DFT (LDA) run on MgSc2B6, (10-10) film, about 14 Å thick ({11-20} on the underlying hexagonal axes), with Zr for the outermost Sc finished: electron work function = 4.13 eV
DFT-HSE06 run on ScCoNiGe2(100) (#119), thickness t = 5.7 Å finished: electronic DOS in a window of about ±0.2 eV centered on the Fermi energy = 0.310 states/eV per atom, spin polarization P close to the Fermi level = 8.50 %, largest on-site spin moment = 1.687 μB
PET-OMAD-S (machine-learned potential) run on ordered PdAu6Al0.5In0.5 (#65) finished: volume = 16.6 Å³ per atom
PET-MAD-S 1.6+D3(BJ) (machine-learned potential) run on Ga2Al5Sb7 (I-4m2), neutral Sb vacancy (site 4 of 4), 28-atom cell, from the pure elements finished: ΔE_f = 3.54 eV